## S diffusion along the Σ17 (410)[001] symmetric tilt grain boundary in fcc Cu
DFT-r2SCAN results
remark: this method missed its lab check; may depend on the cell's width
minimum activation energy over directions, referenced to bulk diffusion: -0.86 eV
activation enthalpy of s·δ·D_gb relative to volume diffusion, lowest-energy direction: -1.90 eV